DFT results

Within r2SCAN on r2SCAN+rVV10 geometries, an unsupported 8-cation-layer (110) slab cleaved from ferroelectric o-HfO2 (Pca21) (polar axis ∥ c, double-sided H2O adsorption at 5 per 36 Å² per face) (remark: not checked against measurements; some molecules are loosely bound and turn easily; sensitive to the arrangement of H) is found to have a magnitude of the difference between its faces' vacuum levels of 0.20 eV.
an isolated ZrO2(111) slab of 5 cation planes built from the cubic P-43m phase (double-sided H2O adsorption, 4 per side per 45 Å² cell) was studied in r2SCAN on r2SCAN+rVV10 geometries (remark: not checked against measurements; the film left that phase as it relaxed, and what it became depends on the search; some molecules are loosely bound and turn easily; sensitive to the arrangement of H), where its magnitude of the difference between its faces' vacuum levels equals 0.54 eV.
a t-Hf0.5Zr0.5O2 (110) slab in vacuum (P42/nmc, 6 cation layers) (orientation given in the axes of a 3.6 × 3.6 × 5.2 Å cell, Hf planes alternating with Zr planes, 2 H2O per surface, in-plane cell area 26 Å²) was studied in PBEsol on r2SCAN+rVV10 geometries (remark: not checked against measurements; it may have no barrier to the lower form; sensitive to the arrangement of H; only metastable), where its magnitude of the difference between its faces' vacuum levels equals 0.01 eV.
Within PBEsol on r2SCAN+rVV10 geometries, a free-standing (100) film of 8 cation layers cut from anatase (I41/amd) TiO2 (2×1 cell, with 4 × (O replaced by NH) on each face per 72 Å² cell) (remark: not checked against measurements; sensitive to the arrangement of H) is found to have a magnitude of the difference between its faces' vacuum levels of 0.00 eV.